Simulation summary

DFT-r2SCAN predicts that rhombohedral ZnAlAsS(11-20) [R3m] (d_slab = 7.8 Å) has an E_surf of 0.65 J/m^2.